{"compound": "zincblende aluminum arsenide", "space_group": "F-43m", "system": "pair made of the H interstitial and the As vacancy, net charge 0 e", "method": "r²SCAN", "remark": "the vacancy's electrons may be shared out unevenly", "average net Bader charge of 3 arsenic atoms at a distance of 4.5 Å from the defect centre [e]": -1.99, "average net Bader charge of 2 aluminum atoms at a distance of 5.4 Å from the defect centre [e]": 1.99}
{"compound": "TaN(100) (cubic, clean, distorted)", "system": "As atom (bonded to 3 H, and to Ta of the surface) of intact adsorbed AsH3, θ = 0.65 nm⁻²", "method": "r²SCAN on r²SCAN+rVV10 geometries", "remark": "the thin slab distorts; the surface is metastable, as it has a lower form; at best metastable, as a reacted form is lower", "ground-state Bader charge of As [e]": 0.67, "Bader charge on As in the core-hole state, including the charge of the hole [e]": 0.32, "extra electrons in the adsorbate's Bader volumes with the core hole relative to the ground state (overestimate of charge transfer)": 0.83}
{"compound": "zincblende gallium arsenide", "space_group": "F-43m", "system": "pair made of the Li interstitial and a Mg dopant on a Ga site, charge 0, atom: As with 3 Ga at 2.45 to 2.46 Å, 1 Li at 2.48 Å and 1 Mg at 2.60 Å, 2.5 Å from the defect", "method": "r²SCAN", "ground-state Bader charge of As [e]": -1.08, "Δq_Bader(As) relative to the pristine bulk [e]": -0.41}
{"compound": "CuAu-I ordered InGaAs2", "space_group": "P-4m2", "system": "Zn on Ga's site next to a vacancy of As, In and Ga in alternate (001) planes (the real alloy is mostly random), charge 0", "method": "r²SCAN", "remark": "the vacancy's electrons may be shared out unevenly", "average net Bader charge of 2 arsenic atoms at a distance of 4.4 Å from the defect centre [e]": -0.69, "average net Bader charge of 2 indium atoms at a distance of 5.0 Å from the defect centre [e]": 0.70, "net Bader charge of one gallium atom located 5.0 Å from the centre of the defect [e]": 0.68}